Computed values

With r2SCAN meta-GGA, we obtain for monoclinic Pd2GaS3 in Cm a mean distance between the palladium site and the 4 closest atoms of 2.420 Å.